triclinic C₁₃H₁₃ClN₂O in P-1 by r2SCAN+rVV10 → electron effective mass 3.50 electron masses
orthorhombic VCaO₃ in Pnma by r2SCAN+U → electron effective mass 1.00 electron masses
orthorhombic VLa₃PbO₈ in Cmcm by r2SCAN → electron effective mass 3.70 electron masses
monoclinic TlScSe₂O₈ in C2/m by r2SCAN → electron effective mass 1.10 electron masses
triclinic C₂₀H₁₅NO in P-1 by r2SCAN+rVV10 → electron effective mass 6.90 electron masses
monoclinic Na₄P₄O₈N₄H₄·2H₂O in C2/c by r2SCAN → electron effective mass 0.53 electron masses
monoclinic Pt₅Tl₂S₆ in P2₁/c by r2SCAN → electron effective mass 0.89 electron masses
monoclinic MnCdH₂Cl₈ in C2/m by r2SCAN+U+rVV10 → electron effective mass 4.00 electron masses
monoclinic VPbRbO₄ in P2₁/m by r2SCAN → electron effective mass 4.80 electron masses
tetragonal NaCsH₂ in P4/nmm by r2SCAN → electron effective mass 0.51 electron masses
KAg2LaCl6 in R3 by r2SCAN+rVV10 → electron effective mass 0.61 electron masses
monoclinic Li₂B₂S₇ in C2/c by r2SCAN → electron effective mass 0.87 electron masses
Rb2PaMoO6 in I4/mmm by r2SCAN → electron effective mass 1.50 electron masses
monoclinic Ho₃PrS₆ in P2₁/m by r2SCAN → electron effective mass 0.71 electron masses
orthorhombic VRaN₂ in Cmce by r2SCAN → electron effective mass 2.00 electron masses
C11H17NO6 in P21 by r2SCAN+rVV10 → electron effective mass 47.00 electron masses